[r²SCAN+rVV10] InAlSeS2 (space group Cmc21): phonon contribution to the Helmholtz free energy (T = 50 K) = 39 meV atom⁻¹, phonon contribution to the Helmholtz free energy (T = 100 K) = 36 meV atom⁻¹, phonon contribution to the Helmholtz free energy (T = 200 K) = 19 meV atom⁻¹, phonon contribution to the Helmholtz free energy (T = 298 K) = -8 meV atom⁻¹, phonon contribution to the Helmholtz free energy (T = 600 K) = -132 meV atom⁻¹, phonon contribution to the Helmholtz free energy (T = 1000 K) = -354 meV atom⁻¹